Computed values

Task: estimate the ωB97M-V/SMD//B3LYP-D4 result for acidic Si–C hydrolysis (cluster: Si(OH)3-CH3, model for: low-k SiCOH, etchant: aq. H3O⁺) (6 further explicit waters, etchant at 1 mol/L, dissociative path) (remark: this method missed its lab check; probably too high, as the hydronium must stay beside the bond).
Answer: ΔE_elec of the reactant complex vs. separated reactants -48.8 kJ/mol, electronic energy of the first transition state relative to the separated reactants (Si-C breaks and H transfer) 116.8 kJ/mol, electronic energy of the first intermediate relative to the separated reactants (with the bond broken and nothing in its place) 93.9 kJ/mol, E_el(TS2, H transfer) − E_el(separated reactants) 98.1 kJ/mol, electronic energy of the second intermediate relative to the separated reactants (with the bond broken and nothing in its place) 83.2 kJ/mol and electronic energy of the exit-channel complex relative to the separated-reactant asymptote -122.1 kJ/mol

Q: What does HSE06 give for a regular Si-Si bond with added NH near the interface of SiO2 on Si0.75Ge0.25(001) strained to Si (1.6 Å into the Si0.75Ge0.25 from interface 1) (remark: one site in one model; a lower structure may be missing; not checked against measurements)?
A: The E_b (positive if bound) relative to an isolated NH radical at fixed charge 0 is 4.65 eV, the E_b(NH) relative to the isolated NH radical, E_b > 0 if bound, E_F = E_V of Si0.75Ge0.25 is 4.65 eV, the energy released on binding a free NH radical, Fermi level at the middle of the Si0.75Ge0.25 band gap is 4.65 eV and the E_b (positive = bound) vs. free NH radical, E_F = E_CBM of Si0.75Ge0.25 is 4.65 eV.

Q: What does r²SCAN+rVV10 give for the reaction Se-Se + HCl → Se-Cl + H-Se of one molecule with one Se-Se bond in vitreous GeSe2 (at one 2.44 Å bond picked as typical, with the attacked Se bonded to 1 Ge and 1 Se, and the leaving Se to 1 Ge and 1 Se at an angle of 93° to the bond) (remark: a learned potential made the glass)?
A: The ΔE_ZPE (free gas + empty glass → pre-reactive complex) is 0.04 eV and the ZPVE contribution to the reaction energy ΔE_r (w.r.t. the gas-phase reactant and guest-free glass) is 0.05 eV.

Task: estimate the RPBE//rev-vdW-DF2 result for CFO(ads) → CO(ads) + F(ads) on the Rh(100) surface (remark: not checked against measurements).
Answer: ΔE_rxn (species adsorbed separately) -0.92 eV

Q: What does r²SCAN with HSE06 band edges give for the point defect Ni_i in ordered AlSb0.125As0.875 (F-43m) (an ordered alloy, with the pure elements as reservoirs) (remark: a lower state may be missing; not checked against measurements)?
A: The defect formation energy at mid-gap is 1.24 eV and the equilibrium charge state for a mid-gap Fermi level is 0.00 e.

Q: What does HSE06 ΔSCF on r²SCAN+rVV10 geometries give for a surface Hf atom (bonded to 5 O, and to Cl of the adsorbate; 0.9 Å below the adsorbate-free surface's top heavy atom; one of 2 alike) beside intact adsorbed SiCl4 on HfO2(001) (monoclinic, clean surface) (coverage 0.95 per nm²) (remark: its lab check passed, but had no case like this; the surface is metastable, as it has a lower form; its calibration, in a metal, may not carry over; at best metastable, as a reacted form is lower; less sure for a transition metal in a compound)?
A: The Hf 4f7/2 binding energy (referenced to the vacuum level of the adsorbate-free surface, calibrated to one measured line) is 22.26 eV.

Task: estimate the transition-state theory on rev-vdW-DF2//r²SCAN+rVV10 result for the etch step (*CH2)SiF(CH3)2 + HF(g) → *CH3 + SiF2(CH3)2(g) (HF breaking the last Si-C back bond) on OH-terminated SiO2(101) (α-cristobalite, single silanols, 4.9 OH nm⁻²) (1.63 nm² cell) (remark: r2SCAN+rVV10 missed its lab check on barriers).
Answer: log10(r/s⁻¹) for barrier crossing per vacant site from the gas at 1 Torr and 25 °C -15.7, log10(r/s⁻¹) for barrier crossing per vacant site from the gas at 1 Torr and 250 °C -7.7, log10(r/s⁻¹) for barrier crossing per vacant site from the gas at 1 Torr and 600 °C -3.4, log10 k (k in s⁻¹, reaction from the adsorbed state, 25 °C) -10.8, log10 k (k in s⁻¹, reaction from the adsorbed state, 250 °C) -0.8 and log10 k (k in s⁻¹, reaction from the adsorbed state, 600 °C) 4.5

Q: What does PBEsol on HSE06 geometries give for the point defect Tc_Ti in rutile titania (P4_2/mnm) (charge +2, spin 1/2, about C2 symmetry)?
A: The total net spin on oxygen atoms is 0.21 electrons, the total net spin on technetium atoms is 0.69 electrons and the total net spin on titanium atoms is 0.10 electrons.

Q: What does transition-state theory on r²SCAN+rVV10 give for the reaction Ge-S + H2 → Ge-H + H-S of one molecule with one Ge-S bond in amorphous GeS2 (at one 2.25 Å bond picked for a low transition state, with the attacked Ge bonded to 4 S, and the leaving S to 2 Ge at an angle of 104° to the bond) (remark: not checked against measurements; a learned potential made the glass; other bonds change too; may be several orders of magnitude too high; the highest of 2 saddles; rough, as the saddle's unstable mode wasn't resolved; includes a lasting rearrangement of the glass; a higher saddle may lie on the way; no tunnelling or back reaction)?
A: The log10 per-bond rate (s⁻¹, equilibrated with 1 bar of gas, 25 °C) is -5.5.

Task: estimate the binary-encounter-Bethe (BEB) theory on Hartree-Fock orbitals with an ωB97M-V threshold result for gaseous Fe(CO)4 (name: tetracarbonyliron) (remark: not checked against measurements; a ground state's spin is unsure).
Answer: total electron impact ionisation cross-section at 8 eV 0.0200 Å², total electron impact ionisation cross-section at 10 eV 0.432 Å², total electron impact ionisation cross-section at 12 eV 0.863 Å², total electron impact ionisation cross-section at 15 eV 1.44 Å² and total electron impact ionisation cross-section at 20 eV 2.91 Å²

Task: estimate the PBEsol ΔSCF on HSE06 geometries result for a Si atom (bonded to 4 O at 1.59 to 1.63 Å; bonded to the added O; 4.3 Å into the amorphous SiO2 from the interface) at a Si dangling bond (backed by three O) with added OH (charge 0; 4.5 Å into the amorphous SiO2 from the interface) in a stack of SiO2 on Si(110) (remark: atoms' shifts narrowly missed their lab check; one small model of the interface; the frozen core made Si's shifts 12% too large in test molecules).
Answer: Si 2p core-level shift (CLS) referenced to the same atom in the defect-free cell 0.22 eV, Si 2p chemical shift due to initial-state effects, relative to the same atom in the defect-free system 0.13 eV and final-state (screening) contribution to the Si 2p binding energy shift relative to the same atom in the defect-free structure 0.09 eV

Task: estimate the PBEsol on HSE06 geometries result for interstitial H (charge +1; 5.1 Å into the amorphous ZrO2 from the interface; nearest its centre are H at 0.0 Å, O at 1.0 Å and O at 2.0 Å) in a stack of amorphous ZrO2 on an amorphous Al2O3 substrate (remark: atoms' shifts narrowly missed their lab check; one small model of the interface; includes a wider rearrangement of the stack).
Answer: defect-induced initial-state Zr 3d CLS of a single atom at 3.6 Å from the centre of the defect 0.08 eV and defect-induced initial-state O 1s CLS of a single atom at 3.6 Å from the centre of the defect 0.11 eV